First-principles data

When O6Sn2Zr (Pbcn) is calculated with r2SCAN, the cell volume per atom is 12.1 Å3/atom.